First-principles data

compound & space group & functional & result \\
\hline
In7 Sc1 & Fm-3m, No. 225 & r2SCAN & volume 24.6 Å³/atom \\
ordered K0.5Li0.5N3 & C2/m, No. 12 & r2SCAN & formation energy -0.12 eV/atom \\
LaBr3 & R-3 & r²SCAN+D4 & net magnetic moment 0.00 μB/atom \\
Cr1 F3 Li1 & Cmmm, No. 65 & r2SCAN & formation energy -2.39 eV/atom \\
Cr1 F3 Ir2 Mn1 O5 & Pmn21, No. 31 & r²SCAN+U & largest atomic moment 4.24 μB; magnetisation 0.00 T; size of the spin polarisation at Fermi level 0.0 %; lead of parallel spins over the best other order -5 meV per magnetic atom \\
TlLa2CuSe4 & Cmcm & r2SCAN & density 6.19 g/cm³; energy above competing phases 8 meV/atom; cohesive energy 4.59 eV/atom \\
N3 V2 & P-3m1, No. 164 & r2SCAN & volume 10.8 Å³/atom \\
CsAgPdF4 & I-4m2 & HSE06 & calculated least direct gap 3.15 eV \\